- gaseous AlMe3(OH2)⁻, doublet, anion of: aquatrimethylaluminium: ωB97X-D3(BJ) (remark: more diffuse functions might bind the anion more) zero-point vibrational energy (ZPVE) 3.508 eV
- amorphous SiO2 with 4.1 OH per nm², reaction [C8H11O2Si]* + Ru(tmm)(CO)3 → [C8H11O2Si]Ru(tmm)(CO)2* + CO (Ru(tmm)(CO)3 = tricarbonyl(trimethylenemethane)ruthenium) at a full inhibitor layer of trimethoxy(phenyl)silane (bound by SiPh(OMe)3 + H* → SiC8H11O2* + CH4O; 2.1 per nm²), less one molecule per cell,, 1.45 nm² cell, gas at 10 Pa: transition-state theory on optB88-vdW//r²SCAN+rVV10 (remark: not checked against measurements; an unconfirmed saddle; one patch of a glass that a learned potential made; the reference layer relaxed to a lower form; the slab has a lower form; with estimated vibrations) log10 of the forward rate constant from the adsorbed state (s⁻¹) at 250 °C -10.6
- Ni-doped stepped Ru(101̄5) (one substitutional dopant in the top plane): BEEF-vdW on rescaled rev-vdW-DF2 geometries (remark: the same calculation in rev-vdW-DF2 missed its lab check on pure metals) substitution energy relative to bulk Ru and ferromagnetic bulk Ni -0.29 eV, energy of the impurity at this site relative to the same kind of site 3.9 Å deep (negative means more stable here) -0.64 eV
- rock salt titanium nitride, H_{N} center: PBEsol (remark: not checked against measurements) Ω_rel -0.4 Å³, strain derivative of the formation energy under tensile biaxial strain in the (001) plane 11 meV/%, dE_f/dε (uniaxial stress ∥ [100], tensile ε > 0) 4 meV/%
- beta-Si₃N₄ (0001) surface, 6.0 NH₂/nm² + 6.0 NH/nm², reaction N-HfCl2(NH2)* + NH3 → N-HfCl(NH2)2* + HCl (co-reactant's ligand exchange; following N-H* + HfCl4 → N-HfCl3* + HCl and then N-HfCl3* + NH3 → N-HfCl2(NH2)* + HCl; the grafted Hf is bonded to one N and three NH2 of the surface), 1.50 nm² supercell: RPBE//r²SCAN+rVV10 (remark: r2SCAN+rVV10 missed its lab check on barriers) barrier height with respect to an intermediate 1.10 eV, ETS relative to separated reactants 0.85 eV, reverse reaction barrier relative to the adsorbed product state 0.92 eV, overall kinetic barrier for reaction and desorption (largest cumulative climb between any state and a later one) 1.51 eV
- non-crystalline InGaZnO₄, O atom (bonded to 3 In and 1 Zn; 2.76 Å from the defect) at an O vacancy holding two H (charge 0; as two H on metals; the missing O was bonded to 3 In and 1 Zn; nearest metals In at 2.1 Å, In at 2.3 Å, Zn at 2.3 Å, In at 2.4 Å and Zn at 2.9 Å): LAK on r²SCAN geometries (remark: such values missed their lab check; a learned potential made the glass; includes a lasting rearrangement of the glass) NQCC C_Q for ¹⁷O 1.50 MHz
- S-for-Se substitution in a freestanding 1T-phase ZrSe₂ monolayer: rev-vdW-DF2 favoured charge state q for EF in the middle of the gap 0.00 e
- single N adatom on the Cu(110) surface: transition-state theory on r²SCAN+rVV10 (remark: this method missed its lab check on barriers) Γ_hop per path in the easiest direction at 25 °C 1.6e+06 s⁻¹, Γ_hop per path in the easiest direction at 100 °C 3.5e+07 s⁻¹, Γ_hop per path in the easiest direction at 250 °C 1.2e+09 s⁻¹, Γ_hop per path in the easiest direction at 400 °C 8.3e+09 s⁻¹
- amorphous TiO₂ with 4.1 OH per 100 Å² of surface, reaction O-H* + HfCp(OMe)3 → O-Hf(C5H5)(OMe)2* + MeOH (HfCp(OMe)3 = (cyclopentadienyl)trimethoxohafnium), 1.46 nm² surface unit cell, gas-phase pressure of 10 Pa: transition-state theory on ωB97M-V//r²SCAN+rVV10 (remark: r2SCAN+rVV10 missed its lab check on sticking probabilities; one patch of a glass that a learned potential made; with estimated vibrations) Arrhenius activation energy of the surface reaction starting from the adsorbed state at 250 °C 0.36 eV, log10 of the forward rate constant from the adsorbed state (s⁻¹) at 250 °C 9.3, log10 of the backward rate constant (s⁻¹) at 250 °C 7.3, lg of the reactive collision probability at the surface at 250 °C 0.0
- Al₃Sc (scandium trialuminide) (Pm3̄m), (100) slab, outer planes as cut: AlSc/Al2/AlSc/Al2 at depths of 0.0/2.0/4.1/6.1 Å: optB88-vdW//rev-vdW-DF2 (remark: not checked against measurements) surface energy (at mid-range chemical potentials) 1.40 J m-2
- 4H-silicon carbide (P6₃mc), Irᵢ center, N↑ − N↓ equivalent to 1 μB at q = 0 and 0 μB at q = -1: DD-r²SCAN (remark: from an extrapolated curve; such barriers missed their lab check, and real ones can be far lower) classical barrier to hole trapping by the defect in charge state -1, from configuration-coordinate curves 2.37 eV
- polar o-phase (Pca21) ZrO₂ (101) film with 4 layers of metal ions and vacuum on both sides, c-axis polarization, 1×2 surface periodicity, positive face gaining and negative face losing 1 O²⁻ per 74 Å²: r²SCAN+rVV10 (remark: not checked against measurements; it may have no barrier to the lower form; only metastable; the k-mesh can miss a band edge) ionisation energy EI on the P+ side 6.14 eV, ionization energy of the negative polar surface 6.18 eV, electron affinity χ of the positively poled surface 2.70 eV, EA of the negatively polarized surface 2.74 eV, computed band-gap energy (counting any surface states) 3.44 eV